First-principles data

crystal, space group, theory, result
IrSc₂BiO₈, Cmmm, r²SCAN, elastic constant (C11) 406 GPa; elastic constant (C12) 22.3 GPa; elastic constant (C13) 133 GPa; elastic constant (C22) 312 GPa; elastic constant (C23) 119 GPa; elastic constant (C33) 398 GPa
Cr₁₂Fe₃S₂₀, P-1, r²SCAN, elastic constant (C45) 4.3 GPa; elastic constant (C46) 2.4 GPa; elastic constant (C56) -1.0 GPa
AuAgLaSr, Amm2, r²SCAN, elastic constant (C11) 72.7 GPa; elastic constant (C12) 42.4 GPa; elastic constant (C13) 42.4 GPa; elastic constant (C22) 62.0 GPa; elastic constant (C23) 32.7 GPa; elastic constant (C33) 63.3 GPa
MgH₄C₄O₆, I222, r²SCAN, elastic constant (C44) 29.9 GPa; elastic constant (C55) 30.0 GPa; elastic constant (C66) 34.6 GPa
Bi₅Ba₄As₂, P2/m, r2SCAN+rVV10, elastic constant (C46) 1.7 GPa
Re₂Th₂Si₂C, C2/m, r²SCAN, elastic constant (C46) -1.6 GPa
Ba3GeO, Pnma, r2SCAN+rVV10, elastic constant (C44) 22.6 GPa; elastic constant (C55) 23.8 GPa; elastic constant (C66) 25.5 GPa
CuLuSi, P6₃/mmc, r²SCAN, elastic constant (C11) 235 GPa; elastic constant (C12) 65.1 GPa; elastic constant (C13) 74.1 GPa; elastic constant (C33) 111 GPa; elastic constant (C44) 69.6 GPa
Ca2CoRh4B4, Fmmm, r²SCAN, elastic constant (C44) 96.7 GPa; elastic constant (C55) 82.0 GPa; elastic constant (C66) 87.8 GPa
VO(SeO3)·H2O, P-1, r2SCAN+U+rVV10, elastic constant (C24) 3.7 GPa; elastic constant (C25) 1.9 GPa; elastic constant (C26) 31.9 GPa; elastic constant (C34) -21.5 GPa; elastic constant (C35) -13.5 GPa; elastic constant (C36) 5.1 GPa
V₃Pb₂O₉, P1, r2SCAN+U, elastic constant (C24) 1.0 GPa; elastic constant (C25) -0.4 GPa; elastic constant (C26) -1.7 GPa; elastic constant (C34) 9.8 GPa; elastic constant (C35) 2.4 GPa; elastic constant (C36) -6.8 GPa
Ir₅RuV₆, Cmmm, r²SCAN, elastic constant (C11) 359 GPa; elastic constant (C12) 232 GPa; elastic constant (C13) 207 GPa; elastic constant (C22) 361 GPa; elastic constant (C23) 210 GPa; elastic constant (C33) 409 GPa